Crystal	Symmetry	Functional	Computed minimum direct band gap [eV]
In2GaN3	Immm	HSEsol	1.562